formula	method	remark	result
glassy Si–Ca–O–N (26.2 at.% Si, 13.5 at.% Ca, 48.8 at.% O and 11.4 at.% N)	r2SCAN with HSE06's shift	a learned potential made the glass	computed Tauc gap 5.58 eV; refractive index at 633 nm 1.690
glassy AsSbTeS (atomic ratio As:Sb:Te:S = 15:47:29:9)	r2SCAN with HSE06's shift	a learned potential made the glass; this method failed a lab check: Tauc gap, between like materials	computed Tauc gap 0.592 eV
glassy GeTeSe (atomic ratio Ge:Te:Se = 19:23:58)	r2SCAN with HSE06's shift	a learned potential made the glass; this method failed a lab check: Tauc gap, between like materials	computed Tauc gap 1.18 eV
glassy Si–Ca–Y–O (25.9 at.% Si, 6.1 at.% Ca, 4 at.% Y and 64 at.% O)	r2SCAN with HSE06's shift	a learned potential made the glass	computed Tauc gap 6.75 eV; refractive index at 633 nm 1.583
glassy Si–B–O–N (25.6 at.% Si, 15 at.% B, 30.9 at.% O and 28.5 at.% N)	r2SCAN with HSE06's shift	a learned potential made the glass	computed Tauc gap 5.14 eV; refractive index at 633 nm 1.716
amorphous Ga10Sn8Te50S32	r2SCAN with HSE06's shift	a learned potential made the glass; this method failed a lab check: Tauc gap, between like materials	computed Tauc gap 0.495 eV
glassy GeAsTe (atomic ratio Ge:As:Te = 22:43:35)	r2SCAN with HSE06's shift	a learned potential made the glass; this method failed a lab check: Tauc gap, between like materials	computed Tauc gap 0.721 eV
glassy Zn–W–Sn–O (31.4 at.% Zn, 5.9 at.% W, 4.6 at.% Sn and 58.2 at.% O)	r2SCAN with HSE06's shift	a learned potential made the glass	computed Tauc gap 3.21 eV; refractive index at 633 nm 2.063
amorphous La79Y21 oxide	r2SCAN with HSE06's shift	a learned potential made the glass	computed Tauc gap 4.88 eV; refractive index at 633 nm 2.075
glassy Si–Al–O–N (30.5 at.% Si, 8.6 at.% Al, 34.7 at.% O and 26.2 at.% N)	r2SCAN with HSE06's shift	a learned potential made the glass	computed Tauc gap 5.44 eV; refractive index at 633 nm 1.757
amorphous Zr67Al17Ba16 oxide	r2SCAN with HSE06's shift	a learned potential made the glass	computed Tauc gap 5.30 eV; refractive index at 633 nm 2.020
glassy B–Ba–Zr–O (26.3 at.% B, 14 at.% Ba, 2.1 at.% Zr and 57.6 at.% O)	r2SCAN with HSE06's shift	a learned potential made the glass	computed Tauc gap 5.74 eV; refractive index at 633 nm 1.670
glassy Hf–Ta–Zr–Pb–O (20.1 at.% Hf, 5.6 at.% Ta, 5.6 at.% Zr, 1.6 at.% Pb and 67.1 at.% O)	r2SCAN with HSE06's shift	a learned potential made the glass	computed Tauc gap 4.95 eV; refractive index at 633 nm 2.122
amorphous Si56Al44 oxynitride with 35% N	r2SCAN with HSE06's shift	a learned potential made the glass	computed Tauc gap 5.26 eV; refractive index at 633 nm 1.750
glassy Si–Mg–Ca–O–N (25.9 at.% Si, 10.9 at.% Mg, 3.6 at.% Ca, 45.8 at.% O and 13.7 at.% N)	r2SCAN with HSE06's shift	a learned potential made the glass	computed Tauc gap 5.68 eV; refractive index at 633 nm 1.680
amorphous Hf76Ta19Zr5 oxide	r2SCAN with HSE06's shift	a learned potential made the glass	computed Tauc gap 5.00 eV; refractive index at 633 nm 2.108